Computed values

| crystal | symmetry | case | theory | remark | result |
|---|---|---|---|---|---|
| monoclinic Cu2In2Se3S | C2, no. 5 | (110) face, terminated by Se over In, from the bulk band edges | r²SCAN | - | ionization energy 5.12 eV |
| monoclinic CaGe4O9 | C2, no. 5 | neutral O vacancy, site 4c at 0.2 0.42 0.49, O-rich | r²SCAN | - | ΔEf without atomic relaxation 4.70 eV; change in net magnetic moment 0.0 Bohr magnetons |
| hexagonal cesium cadmium bromide CsCdBr3 | P6_3/mmc, no. 194 | Br vacancy | r2SCAN+rVV10 with HSE06 band edges | further charges may be stable | PL band width W(300 K) for hole capture by the -1 state 0.55 eV |
| hexagonal Y3Mg3AgAu2 intermetallic | P-62m, no. 189 | (10-10) face, terminated by a half layer of YMgAg over Mg | r²SCAN | - | γ_surf 1.23 J/m² |
| mullite-type Bi2Al4O9 | - | (100) face, terminated by Bi over AlO2, from the bulk band edges | r²SCAN | - | electron affinity 1.77 eV |
| AuCu3-type YIn3 | Pm-3m | (110) surface, ending in YIn over 2 In | r²SCAN | - | E_vac − EF 3.48 eV |
| CuBSSe | I-42d | random alloy | HSE | - | calculated E_gap 2.43 eV |
| cubic zinc scandium oxide ZnSc2O4 | Fd-3m, no. 227 | Zn antisite on the Sc site, in the growth that favours it most | r2SCAN with HSE06 band edges | further charges may be stable | formation energy with the Fermi level at midgap 0.27 eV |
| double perovskite La2MgTiO6 | - | N dopant on an O site, site 4e at 0.26 0.71 0.04 | DD-RSH-CAM | further charges may be stable | charge-state transition level (+3/+2) referenced to the VBM 2.10 eV; charge-state transition level (+3/+2) under the CBM 4.13 eV; charge-state transition level (+2/0) referenced to the VBM 2.23 eV; charge-state transition level (+2/0) under the CBM 4.01 eV; charge-state transition level (0/-1) referenced to the VBM 2.54 eV; charge-state transition level (0/-1) under the CBM 3.69 eV |
| tetragonal SrCu2(BO3)2 | I4/mcm, no. 140 | (112) face, terminated by O (out of 3 O) over B, 2 O, Cu, 2 O (out of 3 O) and Sr2Cu2B2O2, from the bulk band edges | r²SCAN | - | electron affinity 4.13 eV |
| tetragonal barium zirconium titanium oxide Ba4Zr3TiO12 | I4mm, no. 107 | (110) face, terminated by a half layer of O over Ba2ZrTiO2, from the bulk band edges | r²SCAN | - | ionization energy 6.06 eV |
| cubic antiperovskite Na3OCl | - | Se dopant on a Cl site, in the growth that favours it most | r2SCAN with HSE06 band edges | further charges may be stable | charge-state 0 formation energy (EF at the VB maximum) 0.54 eV; charge-state -1 formation energy (EF at the VB maximum) 1.93 eV |
| trigonal ordered ZnSe0.5S0.5 | P3m1, no. 156 | S antisite on the Zn site, site 1b at 1/3 2/3 0.48 | r2SCAN with HSE06 band edges | further charges may be stable | N_unpaired (q = 0) 0.00; N_unpaired (q = -1) 1; N_unpaired (q = -2) 0.00 |
| monoclinic Sr2TiO(PO4)2 | Cc, no. 9 | La dopant on a Sr site, site 4a at 0 0.38 0.5 | r2SCAN with HSE06 band edges | further charges may be stable | N_unpaired (q = +1) 0.00; N_unpaired (q = 0) 1 |
| tetragonal rubidium sodium holmium fluoride Rb2NaHoF6 | I4/m, no. 87 | Ba dopant on a Rb site | r2SCAN with HSE06 band edges | further charges may be stable | zero-phonon line for hole capture in charge state 0 7.89 eV; structural relaxation energy after a defect of charge 0 captures a hole 2.01 eV; mean phonon energy ħω for hole capture at q = 0 30 meV; lower bound on the Huang–Rhys factor S for hole capture in charge state 0 67.3; crossing-point barrier for nonradiative multiphonon hole capture by the center in charge state 0 4.30 eV; emission maximum assuming radiative hole capture by a center of charge 0 5.88 eV |
| orthorhombic zinc scandium indium selenide ZnScInSe3 | Cmcm, no. 63 | (010) face, terminated by a half layer of In over 2 Se, from the bulk band edges | HSE | - | ionization energy 4.54 eV |